mattagamite (cobalt ditelluride), (101) facet
functional: r²SCAN
surface energy: 0.39 J/m²

Ti2V3C5 (C2/m), (31-2) surface
functional: r²SCAN
surface energy: 1.49 J/m²

trigonal Rb$_2$TeO$_3$ (rubidium tellurite) (P$\bar{3}$, #147), (10$\bar{1}$2) facet
functional: r²SCAN
surface energy: 0.27 J/m²

tetragonal Sm$_2$SbSi$_6$N$_{11}$ (P4bm, #100), (111) facet
functional: r²SCAN
remark: perhaps lowered by a distortion
surface energy: 1.48 J/m²

half-Heusler ZrNiBi, (110) facet, NSP calculation
functional: r²SCAN
surface energy: 0.87 J/m²

rhombohedral CaNiAl$_4$Ge$_2$ (R$\bar{3}$m, #166), (0001) facet, NSP calculation
functional: r²SCAN
surface energy: 1.12 J/m²

gamma-lithium beryllium silicate, (110) facet
functional: r²SCAN
surface energy: 0.69 J/m²

ZnGaSnAs3 (C2221), (201) surface
functional: r²SCAN
surface energy: 0.76 J/m²

cubic PdAlSi (F$\bar{4}$3m, #216), (111) facet
functional: r²SCAN
surface energy: 1.27 J/m²

rhombohedral NF$_3$ (nitrogen trifluoride) (R3m, #160), (21$\bar{3}$1) facet
functional: r²SCAN+rVV10
surface energy: 0.08 J/m²

cubic RbGe (rubidium germanide) (P$\bar{4}$3n, #218), (111) facet
functional: r²SCAN+rVV10
remark: may be polar
surface energy: 0.47 J/m²

LaCuZnAs2 (P3m1), (01-12) surface
functional: r²SCAN
surface energy: 0.61 J/m²

orthorhombic TeOBr$_2$ (Imm2, #44), (010) facet
functional: r²SCAN+rVV10
surface energy: 0.11 J/m²

monoclinic Sc$_4$Te$_4$Se (C2/m, #12), (101) facet
functional: r²SCAN+rVV10
surface energy: 0.54 J/m²

tetragonal CuIn$_5$Te$_8$ (I$\bar{4}$m2, #119), (001) facet
functional: r²SCAN+rVV10
surface energy: 0.48 J/m²

Ta2VRe2 (I4/mmm), (105) surface
functional: r²SCAN
surface energy: 3.20 J/m²

tetragonal PdPtSe$_2$ (P4$_2$/m, #84), (100) facet
functional: r²SCAN
surface energy: 0.84 J/m²

rhombohedral (As$_2$)(S$_6$)$_2$(As$_4$O$_6$)$_2$ (R$\bar{3}$m, #166), (01$\bar{1}$8) facet
functional: r²SCAN+rVV10
surface energy: 0.10 J/m²

cubic Ba$_8$Pb$_2$Sn$_3$Sb$_3$O$_{24}$ (Pm$\bar{3}$m, #221), (100) facet
functional: r²SCAN
surface energy: 1.00 J/m²

BaIn2O4 (Pna21), (110) surface
functional: r²SCAN
surface energy: 0.74 J/m²

CuAu-ordered GaAlN$_2$, (100) facet
functional: r²SCAN
surface energy: 2.28 J/m²

In2SeS2 (R-3m), (0001) surface
functional: r²SCAN+rVV10
surface energy: 0.14 J/m²

orthorhombic KBa$_3$AgHgSb$_2$ (Pmm2, #25), (101) facet
functional: r²SCAN
surface energy: 0.37 J/m²

SOF2 (Pca21), (111) surface
functional: r²SCAN+rVV10
remark: may be polar
surface energy: 0.24 J/m²

cubic NiCuBe$_2$ (Fm$\bar{3}$m, #225), (100) facet, NSP calculation
functional: r²SCAN
surface energy: 2.34 J/m²

trigonal MoTe$_3$O$_9$ (P31c, #159), (10$\bar{1}$1) facet
functional: r²SCAN+rVV10
surface energy: 0.65 J/m²

ZnSiAs2 (P-4m2), (100) surface
functional: r²SCAN
remark: may be polar
surface energy: 0.80 J/m²

orthorhombic Y$_3$ZrN$_4$ (Cmmm, #65), (010) facet
functional: r²SCAN
surface energy: 1.25 J/m²

CaLa3Al6Th4Si6O10 (R3m), (01-18) surface
functional: r²SCAN
surface energy: 0.96 J/m²

cubic Cs$_2$MgCdBr$_6$ (Fm$\bar{3}$m, #225), (210) facet
functional: r²SCAN+rVV10
surface energy: 0.30 J/m²

TiRuAs (P-62m), (10-11) surface
functional: r²SCAN+rVV10
surface energy: 1.72 J/m²

rhombohedral CuNbO$_3$ (R$\bar{3}$c, #167), (02$\bar{2}$1) facet
functional: r²SCAN
surface energy: 0.79 J/m²